Computed values

CaLa3Hf2Ru2O12(110) surface (space group P1) by DFT (r2SCAN) => specific surface energy 1.41 J/m2
AgNiF6 (space group P-1), (011) surface by r2SCAN+U+rVV10 => specific surface energy 0.35 J/m2
K2Zn3Te4(123) surface (space group Ibam) by r2SCAN+rVV10 => specific surface energy 0.32 J/m2
MgTiPd2(221) surface (space group Fm-3m) by DFT (r2SCAN) => specific surface energy 1.54 J/m2
BaRhPdBi2(013) surface (space group P21/m) by r2SCAN+rVV10 => specific surface energy 0.90 J/m2
ZrTa5C5(101) surface (space group C2/m) by DFT (r2SCAN) => specific surface energy 1.99 J/m2
ordered Mg0.5Cd0.5Te0.75Se0.25(30-1) surface (space group C2) by r2SCAN+rVV10 => specific surface energy 0.45 J/m2
CsCu2VTe4(010) surface (space group Ama2) by DFT (r2SCAN) => specific surface energy 0.12 J/m2
ZnBe3Te4 (space group P3m1), (10-11) surface by r2SCAN+rVV10 (remark: may be polar) => specific surface energy 0.52 J/m2
Nb10O23(10-2) surface (space group C2/m) by DFT (r2SCAN) => specific surface energy 0.82 J/m2
CsY2Te3(01-11) surface (space group P-3m1) by r2SCAN+rVV10 => specific surface energy 0.53 J/m2
HfTi2O6(001) surface (space group C2/m) by r2SCAN+rVV10 => specific surface energy 1.24 J/m2